Ba$_{2}$FeTaO$_{6}$ (P4/mmm, tetragonal)
functional: vdW-DF-cx
remark: not the ground state
average DOS within approximately ±0.2 eV of the Fermi level: 0.234 states/eV per atom
near-E$_{F}$ spin polarization: -56.95 %
largest single-site spin moment (m$_{max}$): 3.543 μB

In$_{2}$GaN$_{3}$ (Imm2, orthorhombic)
functional: PET-MAD-S 1.6 (machine-learned potential)
remark: without LO-TO splitting
ω$_{max}$(Γ): 630 1/cm

Ni$_{4}$GeSi$_{3}$ (Cmc2$_{1}$, orthorhombic), in the Pt$_{4}$GeSi$_{3}$ lattice
functional: GGA-PBE
average DOS within approximately ±0.4 eV of the Fermi level: 0.439 states/eV per atom

K$_{2}$CuSb (Cmcm, orthorhombic), +2% (001) biaxial strain, out-of-plane dimension fixed
functional: PET-OMAD-S (machine-learned potential)
strain energy per atom: 3.264 meV/atom
avg. in-plane stress (+ = tension): 0.797 GPa